Computed values

a mean-field microkinetic model on RPBE//rev-vdW-DF2 (worse than guessing on published processes) gives thermal ALD of Mo on Mo(110) using sequential pulses of Mo(acac)3, HI and H2 (doses: 10 Pa for 2 s then 100 Pa for 10 s then 100 Pa for 10 s, with 5 s purges, acac: acetylacetonate) (remark: this model missed its lab check; the precursor already loosens a ligand as it lands; the model has no sink for the precursor's carbon, so any that stays limits growth; no growth of Mo, with solid C favoured; that may be false, as this functional puts deposition too far uphill) a net Mo growth per cycle (300 °C) of 0.00 atoms/nm². a mean-field microkinetic model on rev-vdW-DF2 (worse than guessing on published processes) gives thermal ALD of Mo3Si on Si-terminated Mo3Si(110) from MoH2Cp2, then Si2H6 (doses: 10 Pa for 2 s then 100 Pa for 10 s, with 5 s purges) (remark: this model missed its lab check; growth from the precursor alone may be false; the model has no sink for the precursor's carbon, so any that stays limits growth; no growth of Mo3Si, with solid C favoured; that may be false, as this functional puts deposition too far uphill) a net Mo growth per cycle (200 °C) of 0.00 atoms/nm², a net Si growth per cycle (200 °C) of 0.00 atoms/nm², a net Mo growth per cycle (300 °C) of 0.00 atoms/nm², a net Si growth per cycle (300 °C) of 0.00 atoms/nm², a net Mo growth per cycle (400 °C) of 0.00 atoms/nm² and a net Si growth per cycle (400 °C) of 0.00 atoms/nm².